| Compound | Space group | Method | Surface energy [J/m²] |
|---|---|---|---|
| InGaSeS2 (100) | #9 | DFT (r2SCAN) | 0.30 |